First-principles data

- Cu(110) surface carrying 11.2 adsorbed oxygen atoms per nm², with no termination before adsorption, reaction O(g) → O(surface), 0.72 nm² cell: r²SCAN+rVV10 (remark: this method missed its lab check; a rebuilt layer, which a real surface needn't reach; r2SCAN+rVV10's magnetism here may be an artefact) average reaction energy from zero to this coverage -4.70 eV
- the gas-phase reaction CuI → Cu + I: RPBE//PBE0-D3(BJ) (remark: not checked against measurements) reaction enthalpy at 298 K 247.6 kJ mol⁻¹
- a-HfO₂/a-SiO₂ MIM structure (TiN(001) electrodes, added O dose of 1.7 × 10¹⁴ atoms/cm²), O atom (bonded to 1 Si at 1.59 Å and 1 Ti at 1.85 Å with an angle of 157°; 2.0 Å into the amorphous SiO2 from the electrode's outer plane) in a stack: PBEsol ΔSCF on r²SCAN geometries (remark: atoms' shifts narrowly missed their lab check; one small model of the interface; the shift's zero is unsure by a few tenths of an eV; includes this model's interface dipole) O 1s BE shift (reference: mean peak position in amorphous HfO₂, 3–5.5 Å from the metal) -0.75 eV, initial-state shift of the oxygen 1s binding energy from its average in the amorphous HfO₂ at distances of 3 to 5.5 Å from the metal -0.88 eV, electronic relaxation contribution to the O 1s BE shift vs. the average over oxygen atoms 3 to 5.5 Å from the metal in amorphous HfO₂ 0.13 eV
- GaAs, Hf_Ga defect, charge +1: r2SCAN (remark: such values missed their lab check; one k-point can split like atoms by about 0.3 eV) initial-state chemical shift of the As 3d binding energy with respect to the defect-free host, averaged over 4 atoms located 2.6 Å from the center of the defect 0.06 eV, ΔEB(As 3d) w.r.t. perfect bulk (initial-state approx., 1 atom, 4.7 Å from defect center) 0.22 eV
- first intermediate along the pathway for aqueous Ga–As cleavage by H₃PO₄ in GaAs modeled as the GaCl₂(H₂O)-AsH₂ cluster, 3 further explicit waters, etchant at 1 mol/L, a path on which the metal first binds the new group; at this point: with the bond whole and a new group other than water on the metal: ωB97M-V/SMD//B3LYP-D4 Wiberg bond order (WBO) of the gallium–arsenic bond to the leaving group 0.97, central Ga atomic charge (IAO) 0.73 e, IAO charge q(As) of the leaving atom -0.09 e
- polar o-HfO₂ with 9.38% of the cations replaced by Ti, stress-free, one quasi-random Hf29Ti3O64 cell: r²SCAN+rVV10 effective coordination number of Ti 5.8, mean bond length of titanium atoms 2.006 Å, effective coordination number of Hf 6.8, mean bond length of hafnium atoms 2.127 Å, effective coordination number of O 3.4, mean bond length of oxygen atoms 2.113 Å
- TiN(111), with a full layer of O in the places of the next N, and H on one O in three versus amorphous HfO2 with 6.7 OH per nm², initial uptake of tetrakis(dimethylamido)hafnium after the inhibitor (dimethylamino)trimethylsilane (100 Pa; a layer with a one-molecule gap in each cell wherever it stays), precursor at 10 Pa: transition-state theory on optB88-vdW//r²SCAN+rVV10 (no better than guessing on published processes) (remark: r2SCAN+rVV10 missed its lab check on sticking probabilities; first steps on ideal surfaces, not a film's selectivity; one patch of a glass that a learned potential made; this approach missed its lab check on selectivity; uptake on HfO2 is rough; uptake on oxidised TiN is rough) decimal log of the ratio of uptake rates on oxidized TiN and on HfO₂ at 150 °C 0.0, decimal log of the ratio of uptake rates on oxidized TiN and on HfO₂ at 250 °C 0.1
- clean (110) facet of Mo, HfCl4 adsorbed on a full inhibitor layer of 3-hexyne (bound by hexyne → C6H9* + ½ H2; 3.3 per nm²), less one molecule per cell,, 1.54 nm² cell: optB88-vdW//r²SCAN+rVV10 (remark: not checked against measurements; it binds more strongly between the inhibitors) molecular adsorption energy (negative if bound) -0.65 eV
- a-InGaZnO (In:Ga:Zn = 2:3:1), O atom (bonded to 2 Ga and 1 Zn; 3.06 Å from the defect) at an O vacancy holding one H (charge -1; as H on metal; the missing O was bonded to 1 In, 2 Ga and 1 Zn; nearest metals Zn at 1.5 Å, Ga at 1.8 Å, Ga at 2.1 Å, Zn at 2.6 Å and In at 3.6 Å): LAK on r²SCAN geometries (remark: such values missed their lab check; a learned potential made the glass; metals trap two of the electrons, and in HSE06 such forms are almost never as stable as charge +1) C_Q (e²qQ/h) of ¹⁷O 4.63 MHz
- dissociation of adsorbed H₂ into 2 H adatoms on Ru(0001) with C₂H₅ preadsorbed at 3.9 nm⁻², 1.02 nm² cell: harmonic transition-state theory on optB88-vdW//rev-vdW-DF2 (remark: the same calculation in rev-vdW-DF2 missed its lab check on clean surfaces' barriers; an adsorbed state may be short-lived) log₁₀ of the forward rate constant kf (s⁻¹) at 200 °C 12.0, log₁₀ of the forward rate constant kf (s⁻¹) at 300 °C 12.2, log₁₀ of the forward rate constant kf (s⁻¹) at 400 °C 12.4
- amorphous Al₂O₃ with 7.2 OH per 100 Å² of surface, reaction O-H* + SiMe3(NMe2) → O-SiMe3* + HNMe2 (SiMe3(NMe2) = (dimethylamino)trimethylsilane), 1.11 nm² cell, gas at 10 Pa: transition-state theory on rev-vdW-DF2//r²SCAN+rVV10 (remark: this method missed its lab check on sticking probabilities; a higher saddle may lie on the way; one patch of a glass that a learned potential made; the saddle may be that of another motion; the slab has a lower form) Arrhenius activation energy of the surface reaction starting from the adsorbed state at 250 °C 0.75 eV, log10 of the rate constant from the adsorbed state in s⁻¹ at 250 °C 5.9, log10(k_−1/s⁻¹) for the reverse step at 250 °C 13.0, log10 of the reactive sticking coefficient at 250 °C -5.7
- HfN (Fm-3m, no. 225), Ag at the N position, chemical potentials bounded by the elemental phases or spontaneous vacancy formation, competing compounds not considered: RPBE on r²SCAN geometries (remark: not checked against measurements) E_sol(Ag), Hf-rich, μ_Ag = E_bulk(Ag) 5.40 eV, E_sol(Ag), N-rich, μ_Ag = E_bulk(Ag) 6.17 eV